DFT results

## Cu(001)/MoB2(01−12)
r2SCAN+rVV10 results
W_sep: 3.51 J/m^2
min(W_sep, 2γ_metal): 3.51 J/m^2
equilibrium contact angle: 43 °
interfacial separation: 1.57 Å

## SnO2(100) covered by GaSe(0001) (P6_3/mmc)
r2SCAN+rVV10 results
W_sep: 0.32 J/m^2
minimum atom–atom distance between film and substrate: 3.09 Å
interface dipole potential: -0.80 eV